Computed values

compound; case; functional; remark; result
tetragonal (P42/nmc) ZrO2 with Sc on 6.25% of the cation sites and compensating vacancies on 1.56% of the O sites; clamped to the polar phase's (001) plane at 0% biaxial strain, in its own lowest orientation, one quasi-random Zr30Sc2O63 cell; PBEsol; the same calculation in r2SCAN+rVV10 missed its lab check; energy relative to the polar Pca21 film 19.3 meV per formula unit
aqueous conversion of [Fe(C6H5O2)(H2O)4]²⁺ (octahedral, sextet, ligand bound by 1 phenolic O and 1 phenolic OH, protonated at coordinated phenolic O) to [Fe(C6H5O2)(H2O)5]²⁺ (octahedral, sextet, ligand bound by 1 phenolic O, protonated at phenolic O); "balanced by liquid water; ligand, in any protonation state: catecholate"; r²SCAN-D4/SMD//B3LYP-D4 with no outer waters; "not checked against measurements; a ligand is largely a radical, so the oxidation state is only formal"; standard Gibbs energy change at 25 °C -6.0 kJ/mol
EtCp-covered CoAl(110) with Al/Co termination; surface cell area 0.91 nm²; rev-vdW-DF2; lies above a mixture of thinner and denser layers in rev-vdW-DF2; "work function (3.3 per nm²) 3.70 eV; mean Bader charge per adsorbate (3.3 per nm²) -0.93 e"
m-ZrO2(-111) surface hydroxylated with 4.5 bridge-bonded OH per nm²; reaction O-H* + MoO2Cl2 → O-MoO2Cl* + HCl (first ligand exchange), 1.33 nm² surface cell; transition-state theory on ωB97M-V//r²SCAN+rVV10; r2SCAN+rVV10 missed its lab check on barriers; "log10 of the rate constant of crossing the barrier in s⁻¹ (from the adsorbed state, 100 °C) 1.7; log10 of the rate constant of crossing the barrier in s⁻¹ (from the adsorbed state, 200 °C) 4.0; log10 of the rate constant of crossing the barrier in s⁻¹ (from the adsorbed state, 300 °C) 5.5; log10 of the rate constant of crossing the barrier in s⁻¹ (from the adsorbed state, 400 °C) 6.6"
O_i defect in amorphous In-Ga-Zn oxide, cation ratio In:Ga:Zn = 1:1:2; at a site where it rests at charge 0 as a peroxide ion, with O bonded to Ga at 1.89 Å, Ga at 1.97 Å, and O bonded to Zn at 2.10 Å, In at 2.14 Å, Fermi level at the conduction band minimum, against ½O2; HSE06; "a learned potential made the glass; not checked against measurements, and a related check on crystals missed; a single hole may be bound too weakly; one site in one model"; formation energy (charge -1) 0.32 eV
free-standing Hf0.5Zr0.5O2 slab (parent phase: monoclinic P21/c, orientation: (111), cation layers: 4); alternately stacked hafnium and zirconium planes, uncoated; r²SCAN+rVV10; not checked against measurements; "effective coordination number in cation layer 1 (counted from the surface, mean of both faces) 5.55; effective coordination number in cation layer 2 (counted from the surface, mean of both faces) 6.7"
an As dangling bond (backed by one As, one Ga and one In) near the interface of Al2O3 on As-terminated In0.5Ga0.5As(001); 1.4 Å into the In0.5Ga0.5As from interface 2, the lower As-terminated (001) face of In0.5Ga0.5As against Al2O3, total charge 0, reaction: As• + NH3 → As-NH2 + H; HISS; "one path at one site in one model; the bonds that change differ from those named; the released atom ends up bonded, not free; not checked against measurements"; forward barrier 1.00 eV
gas-phase reaction Sn(OEt)4 → Sn(OEt)3 + OEt; -; a collision-limit estimate on r²SCAN-D4//PBE0-D3(BJ); not checked against measurements; "log10 of an upper bound on the high-pressure rate constant in s⁻¹ (200 °C) -9.7; log10 of an upper bound on the high-pressure rate constant in s⁻¹ (300 °C) -4.2; log10 of an upper bound on the high-pressure rate constant in s⁻¹ (400 °C) -0.3"